DFT results

interstitial carbon impurity just beneath the (100) face of palladium, C areal density 1.6 nm⁻², energetically preferred site between 2.15 and 4.3 Å deep by rev-vdW-DF2 => C z-coordinate relative to the top atoms of the clean slab (positive towards vacuum) -3.81 Å, distance between C and the closest Pd atom 2.02 Å, Bader charge of the carbon atom -0.30 e
C_Ni in NiAl(110) (Al/Ni-terminated, site depth 4.2 Å), C displaced from the lattice site after relaxation by rev-vdW-DF2 => C z-coordinate relative to the top atoms of the clean slab (positive towards vacuum) -3.31 Å, off-site relaxation distance of carbon 1.22 Å, distance between C and the closest Ni atom 1.93 Å, distance between C and the closest Al atom 2.00 Å, Bader charge of the carbon atom -2.30 e, maximum host-atom displacement Δr$_{max}$ 0.29 Å
transition state of carbon in-diffusion at the Al–Rh-terminated RhAl(110) surface, C areal density 1.3 × 10¹⁴ cm⁻², lowest-energy subsurface site no deeper than 2.15 Å ↔ lowest-energy site at 2.15–4.3 Å depth by rev-vdW-DF2 => C z-coordinate relative to the top atoms of the clean slab (positive towards vacuum) -3.13 Å, distance between C and the closest Rh atom 1.92 Å, distance between C and the closest Al atom 1.96 Å, Bader charge of the carbon atom -1.56 e
atomic C on the stepped Ir(211) surface, C coverage 1.4 atoms/nm², lowest-energy site by rev-vdW-DF2 => C z-coordinate relative to the top atoms of the clean slab (positive towards vacuum) 0.79 Å, distance between C and the closest Ir atom 1.93 Å, Bader charge of the carbon atom -0.44 e
C_Ta in Ta(110) (site depth 2.2 Å), C displaced from the lattice site after relaxation by rev-vdW-DF2 (remark: metastable, as a structure with a displaced host atom lies over 1 eV lower) => C z-coordinate relative to the top atoms of the clean slab (positive towards vacuum) -1.28 Å, off-site relaxation distance of carbon 1.51 Å, distance between C and the closest Ta atom 2.10 Å, Bader charge of the carbon atom -1.61 e, maximum host-atom displacement Δr$_{max}$ 0.43 Å
one C dopant at a first-layer Rh lattice site of the Rh(111) slab, C displaced from the lattice site after relaxation by rev-vdW-DF2 (remark: metastable, as the impurity lies lower away from the site) => C z-coordinate relative to the top atoms of the clean slab (positive towards vacuum) -0.90 Å, off-site relaxation distance of carbon 1.79 Å, distance between C and the closest Rh atom 1.95 Å, Bader charge of the carbon atom -0.45 e, maximum host-atom displacement Δr$_{max}$ 0.16 Å
the transition state for diffusion of C into the Al-terminated θ-CuAl2(001) surface, 1.4 C atoms/nm², between its most stable site on the surface and that up to 2.15 Å deep by rev-vdW-DF2 => C z-coordinate relative to the top atoms of the clean slab (positive towards vacuum) 0.68 Å, distance between C and the closest Al atom 1.92 Å, distance between C and the closest Cu atom 1.98 Å, Bader charge of the carbon atom -1.79 e
C_Mo in Mo(111) (site depth 0.7 Å), C displaced from the lattice site after relaxation by rev-vdW-DF2 (remark: a host atom moved far off its site; metastable, as a structure with a displaced host atom lies lower) => C z-coordinate relative to the top atoms of the clean slab (positive towards vacuum) -1.06 Å, off-site relaxation distance of carbon 0.92 Å, distance between C and the closest Mo atom 2.07 Å, Bader charge of the carbon atom -1.27 e, maximum host-atom displacement Δr$_{max}$ 1.31 Å
C in place of one Si atom 3.0 Å below the Si-terminated NiSi2(111) surface, C relaxes off the site by rev-vdW-DF2 (remark: a whole plane shifted sideways, so it may depend on the slab's size) => C z-coordinate relative to the top atoms of the clean slab (positive towards vacuum) -2.05 Å, off-site relaxation distance of carbon 1.51 Å, distance between C and the closest Si atom 1.91 Å, distance between C and the closest Ni atom 1.98 Å, Bader charge of the carbon atom -1.80 e, maximum host-atom displacement Δr$_{max}$ 0.56 Å
subsurface C_i beneath Co/Si-terminated CoSi(100), C areal density 1.3 nm⁻², energetically preferred site between 2.15 and 4.3 Å deep by rev-vdW-DF2 => C z-coordinate relative to the top atoms of the clean slab (positive towards vacuum) -3.53 Å, distance between C and the closest Si atom 1.78 Å, distance between C and the closest Co atom 1.83 Å, Bader charge of the carbon atom -1.71 e